DFT results

α-Al₂O₃, H-Ga pair (Hᵢ–Ga(Al)), total spin moment of 1 μB in the -2 charge state and 0 μB in the -3 charge state, with a metastable structure in the -2 charge state; DD-r2SCAN (remark: it has rearranged away from the named sites; the pair isn't bound at some charges; such values missed their lab check); E(q = -2, Req of q = -3) − E(q = -2, Req of q = -2) 1.95 eV; Huang–Rhys factor S for relaxation in charge state -2 from the geometry of charge state -3 32; effective phonon energy ħΩ in charge state -2, along the -2/-3 configuration coordinate 54 meV; E(q = -3, Req of q = -2) − E(q = -3, Req of q = -3) 1.92 eV; Huang–Rhys factor S for relaxation in charge state -3 from the geometry of charge state -2 29; effective phonon energy ħΩ in charge state -3, along the -2/-3 configuration coordinate 61 meV
a-Ga₂O₃, O atom (bonded to 3 Ga at 1.87 to 1.91 Å) (the lower in coupling of 2 such), quenched structure 5, no defects; HSE06 on r2SCAN geometries (remark: such values missed their lab check; a learned potential made the glass); oxygen-17 quadrupolar coupling C_Q 5.67 MHz
amorphous SiO₂ with 4.1 × 10¹⁴ OH groups/cm², reaction O-SiMe2Cl* + H2O → O-SiMe2(OH)* + HCl (co-reactant's ligand exchange; following O-H* + SiMe2Cl2 → O-SiMe2Cl* + HCl; the grafted Si is bonded to one O of the surface), 1.45 nm² surface cell; transition-state theory on HSE06-D3(BJ)//r2SCAN+rVV10 (remark: r2SCAN+rVV10 missed its lab check on barriers; one patch of a glass that a learned potential made); log10 of the reaction rate per free site (s⁻¹) from the gas phase at 1 Torr and 100 °C -7.5; log10 of the reaction rate per free site (s⁻¹) from the gas phase at 1 Torr and 200 °C -5.7; log10 of the reaction rate per free site (s⁻¹) from the gas phase at 1 Torr and 300 °C -4.6; log10 of the reaction rate per free site (s⁻¹) from the gas phase at 1 Torr and 400 °C -3.8; log10 of the rate constant (s⁻¹) for reaction from the adsorbed state at 100 °C -4.1; log10 of the rate constant (s⁻¹) for reaction from the adsorbed state at 200 °C -1.2
Si₂Ti (Cmcm, #63), N interstitial defect (Nᵢ), N₂ partial pressure of 1 bar, provided no compound precipitates; PBEsol on rescaled r2SCAN geometries (remark: not checked against measurements); log₁₀ solubility of N (N/host atomic ratio) at 100 °C -18.1; log₁₀ solubility of N (N/host atomic ratio) at 400 °C -12.3; log₁₀ solubility of N (N/host atomic ratio) at 800 °C -9.5
GaP, Ga-on-P antisite defect (Ga(P)), charge-state-specific ground-state geometry; DD-r2SCAN (remark: not checked against measurements); ΔV_rel (q = -1, EF = EV) 7.8 Å³; charge-state -1 relaxation volume, Fermi level pinned to the conduction band edge 10.7 Å³; dE_f/dε_∥ ((001) biaxial strain, tension positive, charge state -1, EF = E_VBM) -51 meV/%; rate of change of the formation energy with uniaxial-stress tensile strain along [110], q = -1, Fermi energy at the valence band edge, lowest value over orientations -47 meV/%; strain coefficient of the formation energy (tension positive) for uniaxial loading along [110] with free lateral relaxation, most positive over orientations, charge -1, Fermi level at EV -3 meV/%
reaction Ni(EtCp)2(g) + SiH3N(CH3)2(g) → NiSi(s) + 2 cyclo[C(CHCH3)CHCHCHCH](g) + CH3NCH2(g) + 3 H2(g); r2SCAN+rVV10//rev-vdW-DF2 (remark: this method missed its lab check, putting depositions too far uphill); electronic energy change of the reaction, ΔE 2.55 eV; Gibbs free energy of reaction at 200 °C and 1 bar partial pressure of each gas -0.51 eV; Gibbs free energy of reaction at 300 °C and 1 bar partial pressure of each gas -1.03 eV; Gibbs free energy of reaction at 400 °C and 1 bar partial pressure of each gas -1.56 eV
cubic AsB, Fe-for-B substitution (Fe(B)), spin-polarized, total moment 5 μB at charge state 0 and 4 μB at charge state -1; DD-r2SCAN (remark: the spin is unsure; such values missed their lab check); vertical PL energy, conduction band electron captured by the defect at q = 0 1.17 eV; vertical optical ionization energy, electron to the conduction band, initial charge state -1 1.26 eV; vertical emission energy for radiative hole capture at charge state -1 0.62 eV; vertical optical ionization energy, hole to the valence band, initial charge state 0 0.71 eV
β-Si3N4(0001) with 6.0 NH2 and 6.0 NH per nm², band of the symmetric N-H stretch of weakly hydrogen-bonded NH2 bonded to Si (one mode per cell) at the reacting site after the step N-H* + Hf(NEtMe)4 → N-Hf(NEtMe)3* + HNEtMe, 1.5 nm² cell; DFT-PBEsol (remark: such values missed their lab check in r2SCAN+rVV10; the product may have lower forms); vibrational frequency in the harmonic approximation 3393 cm-1